HfZr3CN3 in Amm2 by PBE+SOC (remark: doubtful: it includes the strain energy of another functional's geometry) => energy of mixing from Hf4CN3 and Zr4CN3 in the Cmmm structure -5.195 meV/atom